DFT results

When CH2CH(CH2)O adsorbed on Mo(321) is calculated with rev-vdW-DF2, the minimum bond length from adsorbed-species carbon to surface molybdenum is 2.27 angstrom, the minimum bond length from adsorbed-species oxygen to surface molybdenum is 2.08 angstrom, the longest C–H bond in the adsorbed species is 1.12 angstrom, the longest C–C bond in the adsorbed species is 1.56 angstrom and the internal C-O bond length of the adsorbate is 1.49 angstrom.